Calculated properties

Formula  System  Functional  Dipole moment [D]
gaseous BCl2(hfac)  name: dichloro(hexafluoroacetylacetonato)borane  ωB97M-V without VV10//ωB97X-D3(BJ)  4.41